the gas-phase protolysis Ti(CH3)Cl3 + CH3CH(CH3)OH → Ti(CH3CH(CH3)O)(CH3)Cl2 + HCl / CCSD(T)//ωB97X-D3(BJ) (remark: the same calculation in ωB97M-V missed its lab check on transition metals' reaction enthalpies) / Δ_rH(298 K) -17.0 kJ mol⁻¹